With r2SCAN, we obtain for an O atom (bonded to 1 In, 1 Ga and 2 Zn; 2.80 Å from the defect) at an O vacancy (charge 0; the missing O was bonded to 1 In, 2 Ga and 1 Zn; nearest metals Zn at 1.7 Å, Ga at 1.8 Å, Ga at 1.9 Å, In at 2.5 Å and Zn at 3.7 Å) in underdense amorphous InGaZnO$_{4}$ of density 5.24 g/cm³ (remark: such values missed their lab check; a learned potential made the glass; the sign means little, as η is near 1) a ¹⁷O quadrupolar coupling constant C_Q of -4.24 MHz and an electric field gradient asymmetry parameter of 0.90.